Calculated properties

CaZnF4 (space group I41/a) by GGA-PBE => magnetic moment per atom 0.0 Bohr magnetons per atom
Eu2SiSe4 (space group P21/m) by r2SCAN+rVV10 (remark: the magnetic order is undecided) => magnetic moment per atom 2.0 Bohr magnetons per atom
Bi8Se9 (space group R-3m, no. 166) by r2SCAN+rVV10 => magnetic moment per atom 0.0 Bohr magnetons per atom
Cd2PtO4 (space group Pbam, no. 55) by HSE06 => magnetic moment per atom 0.0 Bohr magnetons per atom
Ni2In-type BaF2 by HSE06 => magnetic moment per atom 0.0 Bohr magnetons per atom
RaCd2P2 (space group I4/mmm, no. 139) by r2SCAN+rVV10 => magnetic moment per atom 0.0 Bohr magnetons per atom
ZrNb6C (space group I4/mmm) by r2SCAN+rVV10 => magnetic moment per atom 0.0 Bohr magnetons per atom
KNa2BN2 (space group I4/mmm, no. 139) by r2SCAN+rVV10 => magnetic moment per atom 0.0 Bohr magnetons per atom
Lu4Ta2O11 (space group Cm, no. 8) by r²SCAN => magnetic moment per atom 0.0 Bohr magnetons per atom
CsLaCdTe3 (space group R3m, no. 160) by r²SCAN => magnetic moment per atom 0.0 Bohr magnetons per atom
U4NiSi3 (space group I4/mcm, no. 140) by r²SCAN => magnetic moment per atom 0.0 Bohr magnetons per atom
Cr3COF3 (space group Imm2, no. 44) by r2SCAN+rVV10 (remark: the magnetic order is undecided) => magnetic moment per atom 0.4 Bohr magnetons per atom